First-principles data

Compound  Symmetry  Case  Theory  Result
tetragonal ScNi2P2  I4/mmm, No. 139  -  PBEsol  product of resistivity and electron mean free path in the ab plane 17.73 10⁻¹⁶ Ω m²; ρ0 × λ (∥ c) 14.26 10⁻¹⁶ Ω m²; Poisson's ratio (Voigt–Reuss–Hill average) 0.293; aggregate compressional wave velocity VP 6.994 km s⁻¹; isotropic aggregate VS 3.787 km s⁻¹; θD from the mean sound velocity 539.1 K
tetragonal MgY2Rh  P4/mmm, No. 123  -  PBEsol  product of resistivity and electron mean free path in the ab plane 11.82 10⁻¹⁶ Ω m²; ρ0 × λ (∥ c) 14.91 10⁻¹⁶ Ω m²; Poisson's ratio (Voigt–Reuss–Hill average) 0.333; aggregate compressional wave velocity VP 3.961 km s⁻¹; isotropic aggregate VS 1.981 km s⁻¹; θD from the mean sound velocity 231.7 K
tetragonal In (indium)  I4/mmm, No. 139  +2% [001] uniaxial strain  BLYP  product of resistivity and electron mean free path in the ab plane 8.843 10⁻¹⁶ Ω m²; ρ0 × λ (∥ c) 9.257 10⁻¹⁶ Ω m²
D022 tantalum trialuminide  -  -  PBEsol  product of resistivity and electron mean free path in the ab plane 56.70 10⁻¹⁶ Ω m²; ρ0 × λ (∥ c) 40.57 10⁻¹⁶ Ω m²
rhombohedral CaPd2Sb  R-3m, No. 166  with the lattice vectors of SrPd2Sb  PBEsol  product of resistivity and electron mean free path in the ab plane 11.29 10⁻¹⁶ Ω m²; ρ0 × λ (∥ c) 55.56 10⁻¹⁶ Ω m²
CaZnLaAg  P4mm  -  PBEsol  product of resistivity and electron mean free path in the ab plane 11.46 10⁻¹⁶ Ω m²; ρ0 × λ (∥ c) 35.48 10⁻¹⁶ Ω m²; Poisson's ratio (Voigt–Reuss–Hill average) 0.293; aggregate compressional wave velocity VP 3.528 km s⁻¹; isotropic aggregate VS 1.908 km s⁻¹; θD from the mean sound velocity 217.3 K
tetragonal V2In  I4/mmm, No. 139  -1.5% [001] uniaxial strain  r2SCAN+rVV10  product of resistivity and electron mean free path in the ab plane 8.716 10⁻¹⁶ Ω m²; ρ0 × λ (∥ c) 46.37 10⁻¹⁶ Ω m²; strain energy 1.890 meV per atom; uniaxial stress (tension positive) -2.656 GPa
rhombohedral YScAsTe  R3m, No. 160  -  r²SCAN  product of resistivity and electron mean free path in the ab plane 17.25 10⁻¹⁶ Ω m²; ρ0 × λ (∥ c) 71.56 10⁻¹⁶ Ω m²
tetragonal AgSb3  P4/mmm, No. 123  -  PBEsol  product of resistivity and electron mean free path in the ab plane 7.556 10⁻¹⁶ Ω m²; ρ0 × λ (∥ c) 14.32 10⁻¹⁶ Ω m²
PdCu3  I4/mmm  -  r²SCAN  product of resistivity and electron mean free path in the ab plane 9.223 10⁻¹⁶ Ω m²; ρ0 × λ (∥ c) 7.902 10⁻¹⁶ Ω m²
Hf2NiAu  P4mm  -  r²SCAN  product of resistivity and electron mean free path in the ab plane 12.07 10⁻¹⁶ Ω m²; ρ0 × λ (∥ c) 16.95 10⁻¹⁶ Ω m²
hexagonal La2ZnNiSb2  P-6m2, No. 187  -  PBEsol  product of resistivity and electron mean free path in the ab plane 14.34 10⁻¹⁶ Ω m²; ρ0 × λ (∥ c) 79.34 10⁻¹⁶ Ω m²; Poisson's ratio (Voigt–Reuss–Hill average) 0.293; aggregate compressional wave velocity VP 4.170 km s⁻¹; isotropic aggregate VS 2.257 km s⁻¹; θD from the mean sound velocity 259.9 K
tetragonal Sc2RuAgC  P4/mmm, No. 123  -  PBEsol  product of resistivity and electron mean free path in the ab plane 16.07 10⁻¹⁶ Ω m²; ρ0 × λ (∥ c) 10.15 10⁻¹⁶ Ω m²; Poisson's ratio (Voigt–Reuss–Hill average) 0.282; aggregate compressional wave velocity VP 6.020 km s⁻¹; isotropic aggregate VS 3.314 km s⁻¹; θD from the mean sound velocity 438.2 K
trigonal NbRuMo  P3m1, No. 156  -  r²SCAN  product of resistivity and electron mean free path in the ab plane 6.056 10⁻¹⁶ Ω m²; ρ0 × λ (∥ c) 5.519 10⁻¹⁶ Ω m²
IrNi  P4/mmm  -  r²SCAN  product of resistivity and electron mean free path in the ab plane 4.841 10⁻¹⁶ Ω m²; ρ0 × λ (∥ c) 5.252 10⁻¹⁶ Ω m²
BaLaZn2Ga2  P-3m1  -  PBEsol  product of resistivity and electron mean free path in the ab plane 20.94 10⁻¹⁶ Ω m²; ρ0 × λ (∥ c) 71.84 10⁻¹⁶ Ω m²; Poisson's ratio (Voigt–Reuss–Hill average) 0.246; aggregate compressional wave velocity VP 3.783 km s⁻¹; isotropic aggregate VS 2.196 km s⁻¹; θD from the mean sound velocity 249.1 K